First-principles data

- Cs2PdF6 [Fm-3m]: DFT-r2SCAN electrons per atom (filled shells, Cs 5p) 6.0, band centre from the valence band top (filled shells, Cs 5p) -4.86 eV, electrons per atom (filled shells, Pd 4d) 7.6, band centre from the valence band top (filled shells, Pd 4d) -3.16 eV, electrons per atom (filled shells, F 2p) 5.6, band centre from the valence band top (filled shells, F 2p) -2.30 eV
- Zr4V4Ni3Ru [#38]: DFT-r2SCAN electrons per atom (filled shells, Zr 4d) 3.2, band centre from the Fermi level (filled shells, Zr 4d) -1.85 eV, electrons per atom (filled shells, V 3d) 3.9, band centre from the Fermi level (filled shells, V 3d) -1.50 eV, electrons per atom (filled shells, Ni 3d) 8.8, band centre from the Fermi level (filled shells, Ni 3d) -2.34 eV
- La3Al3Sn2 [#63]: DFT-r2SCAN electrons per atom (filled shells, Sn 5s) 1.2, band centre from the Fermi level (filled shells, Sn 5s) -7.99 eV, electrons per atom (filled shells, Sn 5p) 2.8, band centre from the Fermi level (filled shells, Sn 5p) -2.64 eV
- BaAuInGa2 [#44]: DFT-r2SCAN electrons per atom (filled shells, Ba 5p) 5.9, band centre from the Fermi level (filled shells, Ba 5p) -13.56 eV, electrons per atom (filled shells, Au 5d) 9.6, band centre from the Fermi level (filled shells, Au 5d) -4.87 eV, electrons per atom (filled shells, In 5s) 1.2, band centre from the Fermi level (filled shells, In 5s) -5.51 eV
- TiTa(PO4)3 [#161]: DFT-r2SCAN electrons per atom (filled shells, O 2p) 5.0, band centre from the valence band top (filled shells, O 2p) -2.98 eV
- BiHgF5 [C2/c]: DFT-r2SCAN electrons per atom (filled shells, F 2p) 5.7, band centre from the valence band top (filled shells, F 2p) -2.46 eV
- YCr6Si6 [#38]: DFT-r2SCAN electrons per atom (filled shells, Y 4d) 2.4, band centre from the Fermi level (filled shells, Y 4d) -3.15 eV, electrons per atom (filled shells, Cr 3d) 5.2, band centre from the Fermi level (filled shells, Cr 3d) -2.25 eV, electrons per atom (filled shells, Si 3p) 2.8, band centre from the Fermi level (filled shells, Si 3p) -3.58 eV
- Sr2PdO3 [#71]: DFT-r2SCAN electrons per atom (filled shells, Pd 4d) 8.6, band centre from the valence band top (filled shells, Pd 4d) -2.66 eV, electrons per atom (filled shells, O 2p) 5.2, band centre from the valence band top (filled shells, O 2p) -2.75 eV
- Tl3Mn2Cl2F5 [I4/mmm]: r²SCAN+U+rVV10 electrons per atom (filled shells, Cl 3p) 5.4, band centre from the valence band top (filled shells, Cl 3p) -2.51 eV, electrons per atom (filled shells, F 2p) 5.7, band centre from the valence band top (filled shells, F 2p) -4.11 eV
- K3Ir2H9 [P63/mmc]: DFT-r2SCAN electrons per atom (filled shells, K 3p) 6.0, band centre from the valence band top (filled shells, K 3p) -12.97 eV, electrons per atom (filled shells, Ir 5d) 8.1, band centre from the valence band top (filled shells, Ir 5d) -1.75 eV, electrons per atom (filled shells, H 1s) 1.2, band centre from the valence band top (filled shells, H 1s) -3.20 eV
- Zr2ZnGa [P4/mmm]: DFT-r2SCAN electrons per atom (filled shells, Ga 4p) 2.6, band centre from the Fermi level (filled shells, Ga 4p) -2.53 eV
- TlAcMn2O6 [#44]: r²SCAN+U electrons per atom (filled shells, Tl 6s) 1.0, band centre from the Fermi level (filled shells, Tl 6s) -5.82 eV, electrons per atom (filled shells, Tl 6p) 0.7, band centre from the Fermi level (filled shells, Tl 6p) -4.30 eV, electrons per atom (filled shells, Mn 3d) 4.9, band centre from the Fermi level (filled shells, Mn 3d) -4.39 eV
- Y3GeTe2 [#12]: r²SCAN+rVV10 electrons per atom (filled shells, Y 4d) 2.1, electrons per atom (filled shells, Ge 4s) 1.4, band centre from the Fermi level (filled shells, Ge 4s) -8.54 eV, electrons per atom (filled shells, Ge 4p) 3.3, band centre from the Fermi level (filled shells, Ge 4p) -2.07 eV, electrons per atom (filled shells, Te 5s) 1.6
- CaCoIn4 [#63]: DFT-r2SCAN electrons per atom (filled shells, Co 3d) 7.9, band centre from the Fermi level (filled shells, Co 3d) -1.98 eV, electrons per atom (filled shells, In 5s) 1.2, band centre from the Fermi level (filled shells, In 5s) -5.44 eV, electrons per atom (filled shells, In 5p) 2.2, band centre from the Fermi level (filled shells, In 5p) -3.02 eV
- YPdGe3 [#10]: DFT-r2SCAN electrons per atom (filled shells, Ge 4p) 2.8, band centre from the Fermi level (filled shells, Ge 4p) -3.61 eV
- ZrCu6In6 [Immm]: DFT-r2SCAN electrons per atom (filled shells, In 5p) 2.4, band centre from the Fermi level (filled shells, In 5p) -3.68 eV